DFT results

m-HfO₂, hafnium–oxygen divacancy (V_Hf–V_O), charge -1, spin 1/2, on the O site with 3 Hf at a mean 2.08 Å, about C1 symmetry, nucleus: O with 3 Hf at 2.04 to 2.11 Å, 2.55 Å from the atom with the most spin; DFT-HSE06 (remark: this charge is never the stable one); ¹⁷O A-tensor eigenvalue of smallest magnitude: 0.12 MHz; ¹⁷O principal hyperfine coupling constant (middle by magnitude): 0.45 MHz; largest-magnitude principal value of the ¹⁷O hyperfine tensor: -9.49 MHz; A_iso^core(¹⁷O): 2.41 MHz
α-quartz SiO₂ (P3₂21), Sn-O pair (Sn_Si–Oᵢ), charge +1, spin 1/2, about C1 symmetry, nucleus: O with 1 O at 1.32 Å and 1 Si at 1.74 Å, 1.32 Å from the atom with the most spin; DFT-HSE06; ¹⁷O A-tensor eigenvalue of smallest magnitude: 34.4 MHz; ¹⁷O principal hyperfine coupling constant (middle by magnitude): 38.4 MHz; largest-magnitude principal value of the ¹⁷O hyperfine tensor: -182 MHz; A_iso^core(¹⁷O): 58.7 MHz